DFT results

H-passivated Si(111) (initially one H per top-layer Si) with HCl added at a coverage of 5.2 nm⁻², recoil ejection of SiHCl2 from the surface, COM kick to SiHCl2 along the outward normal, E_recoil = 4.954 eV, 1 Si-Si bond to slab, group's Si at depth 2.82 Å from topmost atom, A_cell = 1.15 nm², T = 0 K, one run by r2SCAN molecular dynamics → maximum displacement magnitude among slab atoms when the SiHCl2 has just cleared the surface 3.60 angstrom
rearranged form of bare monoclinic HfO2(001), then modified (added HCl: 8.5 per nm²), recoil ejection of HCl from the surface, centre-of-mass kick of 0.1816 eV on HCl away from the surface along its normal, no covalent bonding to the surface, Cl uppermost, 1.06 nm² cell, 0 K, single run by r2SCAN molecular dynamics → maximum displacement magnitude among slab atoms when the HCl has just cleared the surface 0.10 angstrom
Si0.5Ge0.5(100)-(2×1):Cl surface with one Cl bonded to each dimer atom, recoil ejection of GeCl from the surface, kick 50° from the outward normal at a random open azimuth to the group GeCl as a whole, which has 2 Ge-Ge and 1 Ge-Si bonds to the surface and whose Ge lies 2.05 Å below the highest atom, 1.22 nm² cell at 0 K, one trajectory after a recoil of 8.153 eV by r2SCAN molecular dynamics → maximum displacement magnitude among slab atoms when the GeCl has just cleared the surface 1.12 angstrom
AlN(0001) with OH on three in four of the top Al atoms and H2O on the rest, recoil ejection of Al(OH) from the surface, one run with Al(OH) recoiling as a unit at an initial 12.62 eV along the outward normal, bound to the surface by 3 Al–N bonds, its Al starting 2.28 Å below the uppermost atom, 1.00 nm² supercell at 0 K by r2SCAN molecular dynamics (remark: may be off, as the trajectory didn't conserve energy well) → maximum displacement magnitude among slab atoms when the Al(OH) has just cleared the surface 0.54 angstrom
initially bare TiN(100), with N replaced by 2 O at 8.4 per nm², recoil ejection of TiO from the surface, 12.57 eV recoil along the outward surface normal applied to TiO as a unit, bridging ligands included, 1 Ti-N, 3 Ti-O and 2 O-Ti surface bonds, Ti 2.55 Å beneath the topmost atom, 0.71 nm² supercell, T = 0 K, single MD trajectory by r2SCAN molecular dynamics → maximum displacement magnitude among slab atoms when the TiO has just cleared the surface 0.44 angstrom
β-Si3N4(0001) with 6.0 F per nm² and 6.0 NH per nm², recoil ejection of NH from the surface, kick 25° from the outward normal at a random open azimuth to the group NH as a whole, which has 2 N-Si bonds to the surface and whose N lies 1.32 Å below the highest atom, 1.50 nm² cell at 0 K, one trajectory after a recoil of 11.47 eV by r2SCAN molecular dynamics → maximum displacement magnitude among slab atoms when the NH has just cleared the surface 0.48 angstrom